Calculated properties

1. Si [Cmcm], neutral lattice vacancy (site 2 of 2), under +1% of biaxial strain in the (11-20) plane, 32-atom cell: PBEsol average outward breathing displacement of the defect's nearest neighbours 0.420 Å, largest atomic shift in the host crystal 0.706 Å
2. GeC [Imm2], neutral vacant C site (site 1 of 3), 30-atom cell: r²SCAN average outward breathing displacement of the defect's nearest neighbours 0.212 Å, largest atomic shift in the host crystal 1.625 Å
3. GaB2AsSb2 [Cm], neutral B antisite on the Ga site, 30-atom cell: PBEsol average outward breathing displacement of the defect's nearest neighbours -0.233 Å, largest atomic shift in the host crystal 0.241 Å
4. Al6N5P [Cm], neutral vacant Al site (site 1 of 6), 36-atom cell: r²SCAN average outward breathing displacement of the defect's nearest neighbours 0.036 Å, largest atomic shift in the host crystal 2.456 Å
5. InAlO3 [C2/m], neutral vacant Al site, 30-atom cell: PBE average outward breathing displacement of the defect's nearest neighbours 0.165 Å, largest atomic shift in the host crystal 0.326 Å
6. tausonite (SrTiO3), neutral Sr antisite on the Ti site, 40-atom cell: PBE average outward breathing displacement of the defect's nearest neighbours 0.175 Å, largest atomic shift in the host crystal 0.175 Å
7. Zr3Cu2Zn [Fd-3m], neutral Cu antisite on the Zr site, 24-atom cell: PBEsol average outward breathing displacement of the defect's nearest neighbours -0.052 Å, largest atomic shift in the host crystal 0.106 Å
8. rhombohedral As, neutral lattice vacancy, 32-atom cell: PBE+D3(BJ) average outward breathing displacement of the defect's nearest neighbours -0.173 Å, largest atomic shift in the host crystal 0.173 Å
9. PtTe [R-3m], neutral Pt antisite on the Te site, 28-atom cell: PBEsol average outward breathing displacement of the defect's nearest neighbours -0.240 Å, largest atomic shift in the host crystal 0.258 Å
10. TaSiC2 [P3m1], neutral vacant Si site (site 2 of 3), 36-atom cell: PBEsol average outward breathing displacement of the defect's nearest neighbours 0.257 Å, largest atomic shift in the host crystal 0.320 Å
11. SiO2 [C2], neutral vacant O site (site 3 of 5), 24-atom cell: PBE average outward breathing displacement of the defect's nearest neighbours -0.212 Å, largest atomic shift in the host crystal 0.387 Å
12. ordered CsCl0.5Br0.5 [P4/mmm], neutral vacant Br site, under +1.2% of biaxial strain in the (001) plane, 32-atom cell: PBEsol average outward breathing displacement of the defect's nearest neighbours 0.003 Å, largest atomic shift in the host crystal 0.013 Å
13. VSeS [P-6m2], neutral vacant S site (site 1 of 2), 36-atom cell: PBE+D3(BJ) average outward breathing displacement of the defect's nearest neighbours 0.431 Å, largest atomic shift in the host crystal 1.206 Å
14. MoSi3C4 [P3m1], neutral vacant C site (site 3 of 4), 32-atom cell: PBE average outward breathing displacement of the defect's nearest neighbours -0.153 Å, largest atomic shift in the host crystal 0.196 Å
15. Mg3Zn4O7 [R3m], neutral Mg antisite on the Zn site (site 4 of 4), 42-atom cell: PBE average outward breathing displacement of the defect's nearest neighbours -0.019 Å, largest atomic shift in the host crystal 0.025 Å
16. beta-GaS [P63/mmc], neutral Ga-on-S antisite, 32-atom cell: PBE+D3(BJ) average outward breathing displacement of the defect's nearest neighbours 0.038 Å, largest atomic shift in the host crystal 0.097 Å
17. calcite CaCO3 [R-3c], neutral vacant C site, 30-atom cell: r²SCAN average outward breathing displacement of the defect's nearest neighbours -0.457 Å, largest atomic shift in the host crystal 1.048 Å
18. ordered Ta0.75Nb0.25C [Pm-3m], neutral vacant Ta site, 32-atom cell: PBE average outward breathing displacement of the defect's nearest neighbours 0.020 Å, largest atomic shift in the host crystal 0.080 Å
19. Ga2AlP3 [P3m1], neutral vacant P site (next to 3 Al and 1 Ga), 24-atom cell: PBE average outward breathing displacement of the defect's nearest neighbours -0.134 Å, largest atomic shift in the host crystal 0.441 Å
20. ordered Ge0.1Si0.9 [Cm], neutral vacant Si site (site 9 of 9), 30-atom cell: PBEsol average outward breathing displacement of the defect's nearest neighbours -0.317 Å, largest atomic shift in the host crystal 0.351 Å
21. SnGe2SiO8 [Cmm2], neutral O vacancy (next to 1 Ge, 1 Si and 1 Sn), 24-atom cell: PBE average outward breathing displacement of the defect's nearest neighbours -0.080 Å, largest atomic shift in the host crystal 0.337 Å
22. ordered Mg0.5Cd0.5Te [P3m1], neutral Cd antisite on the Mg site, 36-atom cell: PBEsol average outward breathing displacement of the defect's nearest neighbours 0.024 Å, largest atomic shift in the host crystal 0.035 Å
23. ordered Na0.5Li0.5Pt2 [F-43m], neutral Pt antisite on the Li site, 24-atom cell: PBE average outward breathing displacement of the defect's nearest neighbours -0.018 Å, largest atomic shift in the host crystal 0.023 Å
24. ordered Sr2Mg0.5Zn0.5N2 [Cmmm], neutral vacant N site (next to 1 Mg), 30-atom cell: r²SCAN average outward breathing displacement of the defect's nearest neighbours 0.027 Å, largest atomic shift in the host crystal 0.173 Å
25. WTiO4 [Pnc2], neutral Ti antisite on the W site, 24-atom cell: PBEsol average outward breathing displacement of the defect's nearest neighbours 0.011 Å, largest atomic shift in the host crystal 0.193 Å
26. TiTaAl6 [P4/mmm], neutral vacant Al site (next to 8 Al and 4 Ti), 32-atom cell: r²SCAN average outward breathing displacement of the defect's nearest neighbours -0.005 Å, largest atomic shift in the host crystal 0.035 Å
27. AlSe [C2/m], neutral vacant Al site, 36-atom cell: r2SCAN+D3(BJ) average outward breathing displacement of the defect's nearest neighbours -0.425 Å, largest atomic shift in the host crystal 1.008 Å
28. ordered Ge0.5Si0.5O2 [Cmmm], neutral vacant Ge site, 24-atom cell: r²SCAN average outward breathing displacement of the defect's nearest neighbours 0.077 Å, largest atomic shift in the host crystal 0.113 Å
29. BeGePAs [R3m], neutral Be antisite on the Ge site, 28-atom cell: PBEsol average outward breathing displacement of the defect's nearest neighbours -0.164 Å, largest atomic shift in the host crystal 0.228 Å
30. YSc2AlN4 [R3m], neutral Sc vacancy (site 2 of 2), 32-atom cell: LDA average outward breathing displacement of the defect's nearest neighbours 0.132 Å, largest atomic shift in the host crystal 0.137 Å
31. Pt5InAs [P4/mmm], neutral In antisite on the As site, 28-atom cell: PBE average outward breathing displacement of the defect's nearest neighbours 0.097 Å, largest atomic shift in the host crystal 0.100 Å
32. ordered Ba0.75Sr0.25O [Pm-3m], neutral vacant O site (next to 6 Ba), 32-atom cell: PBE average outward breathing displacement of the defect's nearest neighbours 0.096 Å, largest atomic shift in the host crystal 0.096 Å